DFT (r2SCAN) gives Lu-doped wurtzite Ga₀.₇₅Sc₀.₂₅N with Lu on 12.5% of cation sites (zero pressure, one Ga₃₀Sc₁₂Lu₆N₄₈ SQS) (remark: the same calculation in r2SCAN+rVV10 missed its lab check) an ordinary component of the high-frequency dielectric tensor, E ⊥ c of 5.79 and an extraordinary component of the high-frequency dielectric tensor, E ∥ c of 5.99.

DFT (LDA) gives wurtzite AlN with In on 16.7% of the cation sites, with the dopants confined to every second basal plane (stress-free, Al40In8N48 cell) (remark: the same calculation in r2SCAN+rVV10 missed its lab check) an ordinary component of the high-frequency dielectric tensor, E ⊥ c of 4.87 and an extraordinary component of the high-frequency dielectric tensor, E ∥ c of 5.11.

DFT (LDA) gives wurtzite AlN doped with Ca on 6.25% of cation sites and charge-compensated by vacancies on 2.08% of the N sites (zero pressure, one Al₄₅Ca₃N₄₇ SQS) (remark: the same calculation in r2SCAN+rVV10 missed its lab check) an ordinary component of the high-frequency dielectric tensor, E ⊥ c of 4.71 and an extraordinary component of the high-frequency dielectric tensor, E ∥ c of 4.95.

DFT (LDA) gives zinc- and hafnium-codoped wurtzite GaN, with 12.5% and 12.5% of cation sites occupied, respectively (zero pressure, one Ga₃₆Zn₆Hf₆N₄₈ SQS) (remark: the same calculation in r2SCAN+rVV10 missed its lab check) an ordinary component of the high-frequency dielectric tensor, E ⊥ c of 6.19 and an extraordinary component of the high-frequency dielectric tensor, E ∥ c of 6.48.

r2SCAN+rVV10 gives wurtzite-structure Al₀.₇₅Sc₀.₂₅N with 6.25% anion-site occupancy by oxygen and 2.08% charge-compensating metal-site vacancies ((0001)-oriented film at +1% biaxial strain, single Al₃₅Sc₁₂N₄₅O₃ special quasirandom structure) (remark: this method missed its lab check) an ordinary component of the high-frequency dielectric tensor, E ⊥ c of 4.68 and an extraordinary component of the high-frequency dielectric tensor, E ∥ c of 4.84.

DFT-PBEsol gives wurtzite Al₀.₆₇Sc₀.₃₃N doped with Mg on 6.25% of cation sites and charge-compensated by vacancies on 2.08% of the N sites (zero pressure, one Al₂₉Sc₁₆Mg₃N₄₇ SQS) (remark: the same calculation in r2SCAN+rVV10 missed its lab check) an ordinary component of the high-frequency dielectric tensor, E ⊥ c of 5.54 and an extraordinary component of the high-frequency dielectric tensor, E ∥ c of 5.93.

DFT-PBEsol gives zinc- and titanium-codoped wurtzite GaN, with 8.33% and 8.33% of cation sites occupied, respectively ((0001)-oriented film at -2% biaxial strain, single Ga₄₀Zn₄Ti₄N₄₈ special quasirandom structure) (remark: the same calculation in r2SCAN+rVV10 missed its lab check) an ordinary component of the high-frequency dielectric tensor, E ⊥ c of 6.16 and an extraordinary component of the high-frequency dielectric tensor, E ∥ c of 6.67.

DFT (r2SCAN) predicts that wurtzite-type AlN with scandium on 50% of the cation sites, segregated to every second (0001) plane (supercell of Al₂₄Sc₂₄N₄₈, σij = 0 for all components) (remark: the same calculation in r2SCAN+rVV10 missed its lab check) has an ordinary component of the high-frequency dielectric tensor, E ⊥ c of 5.43 and an extraordinary component of the high-frequency dielectric tensor, E ∥ c of 5.37.

r2SCAN+rVV10 predicts that gallium- and gadolinium-codoped wurtzite AlN, with 16.7% and 16.7% of cation sites occupied, respectively (zero pressure, one Al₃₂Ga₈Gd₈N₄₈ SQS) (remark: this method missed its lab check) has an ordinary component of the high-frequency dielectric tensor, E ⊥ c of 5.07 and an extraordinary component of the high-frequency dielectric tensor, E ∥ c of 5.15.

DFT (LDA) gives wurtzite GaN doped with Zn on 18.8% of cation sites and charge-compensated by vacancies on 6.25% of the N sites (zero pressure, one Ga₃₉Zn₉N₄₅ SQS) (remark: the same calculation in r2SCAN+rVV10 missed its lab check; the gap is narrow, which makes responses unsure) an ordinary component of the high-frequency dielectric tensor, E ⊥ c of 6.33 and an extraordinary component of the high-frequency dielectric tensor, E ∥ c of 6.52.

DFT (r2SCAN) gives Mg-doped wurtzite ZnO with Mg on 33.3% of cation sites ((0001)-oriented film at 0% biaxial strain, single Zn₃₂Mg₁₆O₄₈ special quasirandom structure) (remark: the same calculation in r2SCAN+rVV10 missed its lab check) an ordinary component of the high-frequency dielectric tensor, E ⊥ c of 3.63 and an extraordinary component of the high-frequency dielectric tensor, E ∥ c of 3.70.

DFT (LDA) gives strontium- and titanium-codoped wurtzite AlN, with 12.5% and 12.5% of cation sites occupied, respectively (zero pressure, one Al₃₆Sr₆Ti₆N₄₈ SQS) (remark: the same calculation in r2SCAN+rVV10 missed its lab check) an ordinary component of the high-frequency dielectric tensor, E ⊥ c of 5.59 and an extraordinary component of the high-frequency dielectric tensor, E ∥ c of 5.85.